[r2SCAN meta-GGA] Cu8AgSe6 [R-3], neutral copper vacancy defect (Vac_{Cu}) (7-fold site), 30-atom cell, μ_i = μ_i(pure element): formation enthalpy = 0.06 eV
[r2SCAN meta-GGA] ZnTi4N2 [Cmcm], neutral carbon interstitial (C_{i}), 42-atom cell, μ_i = μ_i(pure element): formation enthalpy = 1.12 eV
[r2SCAN meta-GGA] Nb2TiZr3N6 [P1], neutral oxygen interstitial (O_{i}), 24-atom cell, μ_i = μ_i(pure element): formation enthalpy = -0.04 eV
[DFT (PBEsol)] Rh2LaCa [P4/mmm], neutral antisite lanthanum on the calcium sublattice (La_{Ca}), 32-atom cell, μ_i = μ_i(pure element): formation enthalpy = -0.48 eV
[DFT (PBEsol)] Bi2Sn3PdSr3 [P31m], neutral antisite tin on the bismuth sublattice (Sn_{Bi}), 27-atom cell, μ_i = μ_i(pure element): formation enthalpy = 0.17 eV
[HSE06 hybrid DFT] ZrSc3O [Cm], neutral scandium vacancy defect (Vac_{Sc}) (site 2 of 4), 30-atom cell, μ_i = μ_i(pure element) (remark: doubtful: it includes the strain energy of another functional's geometry): formation enthalpy = 2.19 eV
[r²SCAN-L] MgAg12Sn3 [P4/mmm], neutral Ag vacancy (site 1 of 5), 32-atom cell, from the pure elements (remark: doubtful: it includes the strain energy of another functional's geometry): formation enthalpy = 0.95 eV
[DFT (PBEsol)] IrSc3O6 [R-3], neutral iridium vacancy defect (Vac_{Ir}) (site 1 of 2), 40-atom cell, μ_i = μ_i(pure element) (remark: doubtful: two programs disagree under PBEsol): formation enthalpy = 1.32 eV
[DFT (PBEsol)] Ti3TaSr4O12 [Im-3m], neutral antisite titanium on the strontium sublattice (Ti_{Sr}), 40-atom cell, μ_i = μ_i(pure element): formation enthalpy = 5.91 eV
[HSE06 hybrid DFT] Rb2KCoH6 [Fm-3m], neutral H interstitial, 40-atom cell, from the pure elements (remark: doubtful: it includes the strain energy of another functional's geometry): formation enthalpy = 2.07 eV
[r²SCAN+SOC] AuPd8Ca3 [Cm], neutral calcium vacancy defect (Vac_{Ca}) (next to 3 Au, 1 Ca and 12 Pd), 36-atom cell, μ_i = μ_i(pure element) (remark: doubtful: it includes the strain energy of another functional's geometry): formation enthalpy = 3.91 eV
[PET-OMat-S (machine-learned potential)] Si [P21/m], neutral monovacancy (Vac_{Si}) (site 1 of 9), 36-atom cell, μ_i = μ_i(pure element) (remark: doubtful: the cell, or its vacuum, may be too small for this result): formation enthalpy = 2.20 eV
[rVV10] AlGa7Te4Se4 [P3m1], neutral gallium vacancy defect (Vac_{Ga}) (site 3 of 7), 48-atom cell, μ_i = μ_i(pure element): formation enthalpy = 1.57 eV
[DFT (PBEsol)] AgPdY2 [P4/mmm], neutral native yttrium interstitial (Y_{i}), 32-atom cell, μ_i = μ_i(pure element): formation enthalpy = 3.48 eV
[DFT (PBEsol)] Al3CrHf3Ge2 [P31m], neutral native hafnium interstitial (Hf_{i}), 27-atom cell, μ_i = μ_i(pure element): formation enthalpy = 3.81 eV
[PET-MAD-S 1.6 (machine-learned potential)] AlZn2Pt [P63/mmc], neutral antisite aluminum on the zinc sublattice (Al_{Zn}), 32-atom cell, μ_i = μ_i(pure element): formation enthalpy = -0.52 eV